Calculated properties

## clean Ru(0001), O atom (bonded to H and C, and to Ru of the surface; donating an H bond to O) of intact adsorbed acetylacetone (enol), θ = 0.99 nm⁻²
r²SCAN+rVV10 results
bond distance R(O–H): 1.01 Å
bond distance R(O–C): 1.41 Å
O(adsorbate)-Ru(surface) bond distance: 2.21 Å
donated H-bond length (H···O): 1.58 Å
height relative to the topmost heavy atom of the surface before adsorption: 2.2 Å

## (Al, Cl) co-doped rutile TiO2 with 1 Al replacing Ti and 1 Cl replacing O in 16 formula units, most stable ordering identified (Cm), optimized at zero stress
DD-PBE0 on r²SCAN+rVV10 geometries results
remark: not checked against measurements; the rutile cell can't hold a distortion that may lower it
calculated energy band gap: 3.23 eV

## bixbyite indium sesquioxide in Ia-3, No. 206, Cu_In, charge +1, spin 3/2, on the In site with 6 O at a mean 2.18 Å, about C1 symmetry, nucleus: O with 1 Cu at 2.08 Å and 3 In at 2.16 to 2.22 Å, 2.08 Å from the atom with the most spin
r²SCAN on HSE06 geometries results
remark: the ground state is unsure
¹⁷O NQCC: -2.93 MHz
Voronoi spin population of the atom: 0.156 electrons

## Br on Te's site in free-standing monolayer GaTe
r²SCAN+rVV10 results
remark: a lower bound, as the guest's own compounds aren't counted; not checked against measurements
Ga-rich formation energy for charge state q = 0, with bromine supplied from solid Br: 0.06 eV
Te-rich formation energy for charge state q = 0, with bromine supplied from solid Br: 0.77 eV

## an O vacancy near the interface of amorphous Al2O3 on amorphous InGaZn4O7, 2.6 Å into the amorphous InGaZn4O7 from interface 2, total charge 0, reaction: the O vacancy + H2 → 2 H on its cations
r²SCAN + transition-state theory with a kT/h prefactor results
remark: one path at one site in one model; not checked against measurements
zero-point-corrected log10 of the reverse reaction rate in s⁻¹ at 125 °C: -1.5
zero-point-corrected log10 of the reverse reaction rate in s⁻¹ at 400 °C: 4.6

## fluorite-type cobalt disilicide in Fm-3m, No. 225
r²SCAN with spin–orbit coupling results
remark: not checked against measurements
ρ₀λ product (constant mean free path approximation): 9.35 ×10⁻¹⁶ Ω m²

## cubic scandium(III) oxide, V_Sc-V_O, most favourable atomic arrangement for each defect charge
HSE06 hybrid DFT results
remark: the supercell may bias an open shell's anisotropy; not checked against measurements
hydrostatic strain-induced shift in formation energy for charge state q = -2 at ΔV/V = -1.5%, with E_F at the valence band maximum: 110 meV
hydrostatic strain-induced shift in formation energy for charge state q = -2 at ΔV/V = +1.5%, with E_F at the valence band maximum: -128 meV
E_f(ε) − E_f(0) for charge state q = -2 with E_F at the VBM, biaxial strain ε = -2% in the (001) plane, most favorable orientation: -77 meV
E_f(ε) − E_f(0) for charge state q = -2 with E_F at the VBM, biaxial strain ε = +2% in the (001) plane, most favorable orientation: -473 meV
formation enthalpy change of the defect in charge state -2 with uniaxial loading along [110] to -1% strain, preferred orientation, Fermi energy at the valence-band edge: -39 meV
formation enthalpy change of the defect in charge state -2 with uniaxial loading along [110] to +1% strain, preferred orientation, Fermi energy at the valence-band edge: -104 meV

## bare RuAl(110), surface Ru atom (bonded to 6 Al and 4 Ru, and to C of the adsorbate; 0.2 Å above the adsorbate-free surface's top heavy atom) beside reacted CF3 (split into CF (on Ru) and 2 × F (on Al and Ru)), coverage 1.00 per nm²
r²SCAN on r²SCAN+rVV10 geometries results
remark: other products may be lower
Q_Bader of Ru (ground state): -1.33 e
final-state Bader charge of Ru, including the core-hole charge: -1.36 e

## amorphous InGaZnO_x (In/Ga/Zn molar ratio 3/1/1), Ga atom (bonded to 4 O; 3.40 Å from the defect) at an O vacancy (charge 0; the missing O was bonded to 3 In and 1 Ga; nearest metals In at 2.1 Å, In at 2.1 Å, Ga at 2.2 Å, In at 2.4 Å and In at 2.6 Å)
r2SCAN meta-GGA results
remark: not checked against measurements; a learned potential made the glass; it may ionize in a larger cell; with the core hole its sign may differ
initial-state Ga 1s core-level binding energy shift relative to the Ga average in the defect-free film: 0.57 eV
ΔE_B(Ga 1s, initial state) with respect to the same site in the defect-free cell: 0.05 eV

## gas-phase reaction ReO3Et → ReO3H + C2H4
transition-state theory on r²SCAN-D4//PBE0-D3(BJ) results
remark: not checked against measurements
log10 of the high-pressure-limit rate constant in s⁻¹ at 200 °C: -14.5
log10 of the high-pressure-limit rate constant in s⁻¹ at 300 °C: -9.8
log10 of the high-pressure-limit rate constant in s⁻¹ at 400 °C: -6.4

## OH-terminated α-quartz SiO2(0001) (geminal silanols, 9.7 OH/nm²), etch step (*O)SiF3 + HCl(g) + H2O(g) → *OH + H2O(g) + SiClF3(g) (HCl breaking the last Si-O back bond, with H2O as the proton's relay; once the site has reacted with 1 HF), lateral cell size: 1.44 nm²
HSE06-D3(BJ)//r²SCAN+rVV10 with a ωB97M-V cluster correction results
remark: r2SCAN+rVV10 missed its lab check on barriers
relative TS energy (separated reactants = 0): 0.43 eV
reverse barrier height measured from the adsorbed product state: 0.96 eV

## gas-phase conversion of Ta(N(CH3)2)5 to Ta(N(CH3)2)4(SiH3) by SiH4 with elimination of HN(CH3)2
PBE0-D3(BJ)//ωB97X-D3(BJ) results
remark: not checked against measurements
enthalpy of reaction at 298 K: 50.6 kJ/mol